{"compound": "Pb2SnS3", "system": "(100) surface slab, approx. thickness: 8 Å, orientation: {110} (parent cubic basis), substitution: Cd for outermost Pb", "method": "rVV10", "calculated Eg [eV]": 0.85}
{"compound": "LaAgMoWO8", "space_group": "I-4", "method": "r2SCAN", "ρ_calc [g/cm3]": 6.475, "mean nearest-neighbour distance [angstrom]": 1.910, "lattice parameter along the a axis [angstrom]": 5.387, "c [angstrom]": 11.57, "average distance between Mo and its 4 nearest neighbours [angstrom]": 1.782, "average distance between W and its 4 nearest neighbours [angstrom]": 1.797}
{"compound": "ordered Hg0.5Zn0.5Se", "space_group": "Pmn21", "method": "r2SCAN+rVV10+SOC", "calculated largest Eg near the Fermi energy [eV]": 0.218, "calculated occupied-unoccupied gap [eV]": 0.218}
{"compound": "RuCo2Ni2Al5", "space_group": "P4mm", "method": "WC", "remark": "doubtful: it includes the strain energy of another functional's geometry", "ΔHf [eV per atom]": -0.63}
{"compound": "Ba2CaAu", "space_group": "P4mm", "system": "point defect La_Ba (9-fold site), 1/16 substitution", "method": "r2SCAN+SOC", "mean density of states in a window of roughly ±0.4 eV centred on EF [states/eV per atom]": 0.972}
{"compound": "Cd4FeOSe4", "space_group": "I-4", "system": "(100) slab, 4.5 Å thick film", "method": "LDA", "total magnetic moment per atom [μB per atom]": 0.41}
{"compound": "La4BiTe7", "space_group": "P-4m2", "system": "neutral point defect Va_Te (site 1 of 5), 24 atoms per supercell", "method": "HSE06", "mean density of states in a window of roughly ±0.4 eV centred on EF [states/eV per atom]": 0.197}
{"compound": "Ti5Sn3", "space_group": "P63/mcm", "method": "SG4", "mean density of states in a window of roughly ±0.4 eV centred on EF [states/eV per atom]": 0.962}
{"compound": "BiAsTe3", "space_group": "P21/m", "method": "PBEsol", "average electron effective mass [m0]": 0.16}
{"compound": "YScPd2Ga2", "space_group": "P-3m1", "system": "(11-20) slab, 4.4 Å thick film", "method": "PBEsol", "workfunction [eV]": 4.17}
{"compound": "Ba4PoI4", "space_group": "C2/m", "system": "(001) slab, 10.4 Å thick film", "method": "HSE06", "calculated Eg [eV]": 0.00}
{"compound": "RhPdNiAl", "space_group": "F-43m", "method": "r2SCAN", "mean density of states in a window of roughly ±0.4 eV centred on EF [states/eV per atom]": 0.819, "spin polarisation in the vicinity of the Fermi level [%]": -68.95, "largest on-site spin moment [μB]": 0.844}
{"compound": "ZrFeRhGa", "space_group": "F-43m", "system": "(110) surface, 6.5 Å film", "method": "PBEsol", "remark": "doubtful", "γ_surf [J m⁻²]": 2.09}
{"compound": "BaSrIn", "space_group": "F-43m", "system": "(110) slab, 5.8 Å thick film", "method": "mTASK", "workfunction [eV]": 1.97}
{"compound": "ZnIn2S2Se2", "space_group": "P1", "method": "M06", "calculated largest Eg near the Fermi energy [eV]": 2.654, "calculated occupied-unoccupied gap [eV]": 2.654}
{"compound": "Pt2B", "space_group": "P63/mmc", "system": "point defect Cl_B, 1/8 substitution", "method": "r2SCAN", "mean density of states in a window of roughly ±0.4 eV centred on EF [states/eV per atom]": 0.390}